Calculated properties

PET-OMAD-S (machine-learned potential) predicts that Hf4C2AsSe in No. 187 has an elastic stiffness coefficient c44 of 146.3 GPa, a polycrystalline Poisson's ratio ν (Hill average) of 0.227, a longitudinal acoustic velocity (polycrystalline average) of 5.127 km/s, a transverse wave speed cT in a polycrystalline solid of 3.045 km/s and a Debye temperature from elastic constants of 403.1 K.
PBEsol predicts that In5P2As3 in I-4m2 has an elastic stiffness coefficient c44 of 37.72 GPa, a polycrystalline Poisson's ratio ν (Hill average) of 0.294, a Vickers hardness predicted by an empirical model of 4.291 GPa, a longitudinal acoustic velocity (polycrystalline average) of 4.296 km/s, a transverse wave speed cT in a polycrystalline solid of 2.319 km/s and a Debye temperature from elastic constants of 256.7 K.
PET-OMat-S (machine-learned potential) gives Ir2PtAl3 in P4/mmm an elastic stiffness coefficient c44 of 95.03 GPa, a polycrystalline Poisson's ratio ν (Hill average) of 0.322, a longitudinal acoustic velocity (polycrystalline average) of 4.956 km/s, a transverse wave speed cT in a polycrystalline solid of 2.538 km/s and a Debye temperature from elastic constants of 350.4 K.
PET-MAD-S 1.6 (machine-learned potential) gives TiTa2Mo6 in No. 162 an elastic stiffness coefficient c44 of 92.08 GPa, a polycrystalline Poisson's ratio ν (Hill average) of 0.300, a longitudinal acoustic velocity (polycrystalline average) of 5.128 km/s, a transverse wave speed cT in a polycrystalline solid of 2.741 km/s and a Debye temperature from elastic constants of 360.3 K.
PET-OMat-S (machine-learned potential) gives Hf2Pt2AlSb in No. 122 an elastic stiffness coefficient c44 of 69.97 GPa, a highest Γ-point phonon frequency of the simulation cell of 303.0 cm^-1, a polycrystalline Poisson's ratio ν (Hill average) of 0.310, a longitudinal acoustic velocity (polycrystalline average) of 4.400 km/s, a transverse wave speed cT in a polycrystalline solid of 2.307 km/s and a Debye temperature from elastic constants of 279.6 K.
PET-OMAD-S (machine-learned potential) gives Zn2Al3 in No. 164 an elastic stiffness coefficient c44 of 1.63 GPa and a polycrystalline Poisson's ratio ν (Hill average) of 0.451.
PET-OMat-S (machine-learned potential) predicts that Cs2NbCl4Br2 in No. 139 has an elastic stiffness coefficient c44 of 4.14 GPa, a highest Γ-point phonon frequency of the simulation cell of 295.8 cm^-1, a polycrystalline Poisson's ratio ν (Hill average) of 0.337, a longitudinal acoustic velocity (polycrystalline average) of 1.891 km/s, a transverse wave speed cT in a polycrystalline solid of 0.938 km/s and a Debye temperature from elastic constants of 95.48 K.
SevenNet-0 (machine-learned potential) predicts that Rb2PdI6 in No. 87 (remark: doubtful) has an elastic stiffness coefficient c44 of 2.47 GPa, a polycrystalline Poisson's ratio ν (Hill average) of 0.395, a longitudinal acoustic velocity (polycrystalline average) of 1.618 km/s, a transverse wave speed cT in a polycrystalline solid of 0.675 km/s and a Debye temperature from elastic constants of 65.53 K.
MACE-MPA-0 (machine-learned potential) predicts that CaCo4As2 in No. 136 has an elastic stiffness coefficient c44 of 84.45 GPa, a polycrystalline Poisson's ratio ν (Hill average) of 0.278, a longitudinal acoustic velocity (polycrystalline average) of 5.692 km/s, a transverse wave speed cT in a polycrystalline solid of 3.154 km/s and a Debye temperature from elastic constants of 434.5 K.
PET-OMAD-S+D3(BJ) (machine-learned potential) gives InSnTe in No. 166 an elastic stiffness coefficient c44 of 12.62 GPa and a polycrystalline Poisson's ratio ν (Hill average) of 0.311.
r²SCAN gives LaLuO3 in R-3 an elastic stiffness coefficient c44 of 50.02 GPa, a polycrystalline Poisson's ratio ν (Hill average) of 0.330, a longitudinal acoustic velocity (polycrystalline average) of 5.063 km/s, a transverse wave speed cT in a polycrystalline solid of 2.549 km/s and a Debye temperature from elastic constants of 340.9 K.
LDA gives RbCdSbCl6 in No. 149 (remark: doubtful: it relaxed to a cell whose proportions differ from the given one's by over 8%) an elastic stiffness coefficient c44 of 6.24 GPa, a polycrystalline Poisson's ratio ν (Hill average) of 0.429, a longitudinal acoustic velocity (polycrystalline average) of 3.278 km/s, a transverse wave speed cT in a polycrystalline solid of 1.156 km/s and a Debye temperature from elastic constants of 128.8 K.
PET-OMat-S (machine-learned potential) predicts that Fe6Co in R-3m has an elastic stiffness coefficient c44 of 76.74 GPa, a polycrystalline Poisson's ratio ν (Hill average) of 0.261, a longitudinal acoustic velocity (polycrystalline average) of 5.713 km/s, a transverse wave speed cT in a polycrystalline solid of 3.248 km/s and a Debye temperature from elastic constants of 476.4 K.
r²SCAN gives CsRb2Ag3As2 in No. 166 an elastic stiffness coefficient c44 of 13.43 GPa, a Cs3Ag3As2–Rb3Ag3As2 mixing energy (R-3m endmembers as reference) of -14.68 meV/atom, a polycrystalline Poisson's ratio ν (Hill average) of 0.296, a longitudinal acoustic velocity (polycrystalline average) of 2.706 km/s, a transverse wave speed cT in a polycrystalline solid of 1.457 km/s and a Debye temperature from elastic constants of 154.4 K.
SevenNet-0 (machine-learned potential) gives SrHfPt in No. 129 (remark: doubtful: it relaxed to a cell whose proportions differ from the given one's by over 8%) an elastic stiffness coefficient c44 of 11.92 GPa, a polycrystalline Poisson's ratio ν (Hill average) of 0.362, a longitudinal acoustic velocity (polycrystalline average) of 2.487 km/s, a transverse wave speed cT in a polycrystalline solid of 1.156 km/s and a Debye temperature from elastic constants of 127.3 K.
PET-OMat-S (machine-learned potential) gives LaRh2B2N in I4/mmm an elastic stiffness coefficient c44 of 74.06 GPa, a polycrystalline Poisson's ratio ν (Hill average) of 0.315, a longitudinal acoustic velocity (polycrystalline average) of 6.046 km/s, a transverse wave speed cT in a polycrystalline solid of 3.144 km/s and a Debye temperature from elastic constants of 448.8 K.
SevenNet-0 (machine-learned potential) predicts that Ir2Co3Ag in P3m1 has an elastic stiffness coefficient c44 of 41.12 GPa, a polycrystalline Poisson's ratio ν (Hill average) of 0.374, a longitudinal acoustic velocity (polycrystalline average) of 4.628 km/s, a transverse wave speed cT in a polycrystalline solid of 2.075 km/s and a Debye temperature from elastic constants of 293.9 K.
EAM (force field) predicts that MgZr4Cu in No. 123 has an elastic stiffness coefficient c44 of 60.65 GPa, a polycrystalline Poisson's ratio ν (Hill average) of 0.348, a longitudinal acoustic velocity (polycrystalline average) of 4.796 km/s, a transverse wave speed cT in a polycrystalline solid of 2.315 km/s and a Debye temperature from elastic constants of 283.3 K.
MACE-MPA-0 (machine-learned potential) predicts that RbScTl2Cl6 in No. 146 has an elastic stiffness coefficient c44 of 5.70 GPa and a polycrystalline Poisson's ratio ν (Hill average) of 0.356.
MACE-MPA-0 (machine-learned potential) gives PtCo3 in Fmmm an elastic stiffness coefficient c44 of 134.9 GPa, a polycrystalline Poisson's ratio ν (Hill average) of 0.284, a longitudinal acoustic velocity (polycrystalline average) of 5.479 km/s, a transverse wave speed cT in a polycrystalline solid of 3.007 km/s and a Debye temperature from elastic constants of 432.6 K.
SevenNet-l3i5 (machine-learned potential) gives Rh12CoNi3 in No. 123 an elastic stiffness coefficient c44 of 138.0 GPa and a polycrystalline Poisson's ratio ν (Hill average) of 0.340.
EAM (force field) predicts that Co3Pd2Ni3 in R3m has an elastic stiffness coefficient c44 of 50.68 GPa, a polycrystalline Poisson's ratio ν (Hill average) of 0.341, a longitudinal acoustic velocity (polycrystalline average) of 4.975 km/s, a transverse wave speed cT in a polycrystalline solid of 2.447 km/s and a Debye temperature from elastic constants of 355.3 K.
SevenNet-0 (machine-learned potential) predicts that CaIn2PbBr6 in No. 146 has an elastic stiffness coefficient c44 of 6.83 GPa, a polycrystalline Poisson's ratio ν (Hill average) of 0.392, a longitudinal acoustic velocity (polycrystalline average) of 2.620 km/s, a transverse wave speed cT in a polycrystalline solid of 1.106 km/s and a Debye temperature from elastic constants of 111.1 K.
PBEsol predicts that HfAuCuIn in F-43m has an elastic stiffness coefficient c44 of 65.29 GPa, a polycrystalline Poisson's ratio ν (Hill average) of 0.385, a longitudinal acoustic velocity (polycrystalline average) of 3.796 km/s, a transverse wave speed cT in a polycrystalline solid of 1.644 km/s and a Debye temperature from elastic constants of 213.4 K.